Simulation summary

- Zr3TiPt4Pd8 (I4/mmm, no. 139): DFT-r2SCAN a 7.916 Å, c-axis length 8.055 Å, mass per unit volume 12.85 g cm⁻³, nearest-neighbor distance averaged over all atoms 2.777 Å
- AlB3N4 (Amm2, no. 38): MS2 calculated smallest valence-to-conduction band gap at the same k-point 5.954 eV
- Ti5Mo4Al (P4/mmm, no. 123): DFT-PBEsol atomic volume 15.5 Å^3/atom
- MgNi2Al (P63/mmc, no. 194): vdW-DF-cx density of states within about 0.2 eV of the Fermi energy 0.572 states/eV per atom, energy relative to the P4/mmm phase 102.1 meV atom⁻¹
- Ba4SiGe3 (Cm, no. 8), uniaxial [010] strain of +1.6%: DFT-r2SCAN a 10.13 Å, unit-cell edge length b 8.685 Å, c-axis length 6.525 Å, mass per unit volume 4.993 g cm⁻³, nearest-neighbor distance averaged over all atoms 3.028 Å, shortest center-to-vertex distance in the Ge coordination polyhedron 2.587 Å
- BaLa2Ir (R-3m): LDA (VWN) (remark: doubtful) Fermi-surface average of vF 2.902 10⁵ m/s
- Y4AuCd (P4/mmm, no. 123): DFT-r2SCAN atomic volume 28.0 Å^3/atom
- Al5N3PAs (R3m), at 10 GPa: DFT-PBEsol density of states within about 0.2 eV of the Fermi energy 0.178 states/eV per atom
- SrLa2SnO6 (R3, no. 146), ordered, space group R3, 67% unlike pairs: DFT-HSE06 (remark: doubtful: a label or description may not fit the structure that was computed) calculated energy band gap 5.52 eV
- CeCoSb2 (P4/nmm), +0.8% biaxial strain in the (110) plane: DFT-PBEsol density of states within about 0.2 eV of the Fermi energy 1.032 states/eV per atom, spin polarization around the Fermi energy -11.27 %, maximum site-projected spin moment 1.013 Bohr magnetons, energy difference ΔE with respect to the unstrained lattice 1.402 meV atom⁻¹, average in-plane stress (tensile positive) 1.362 GPa
- In4GaP5 (I-4, no. 82), lattice parameters set to In4GaAs5 values: vdW-DF-C09 (remark: doubtful: the gap is so narrow that the bands may be crossed or inverted) calculated energy band gap 0.04 eV; vs experimental value: unstrained Ga0.2In0.8P (alloy, F-43m): band gap 1.54 eV (single crystal, 300 K, direct, absorption)
- NiAu2 (Cmcm, no. 63): DFT-r2SCAN mass per unit volume 16.45 g cm⁻³, nearest-neighbor distance averaged over all atoms 2.672 Å, a 3.712 Å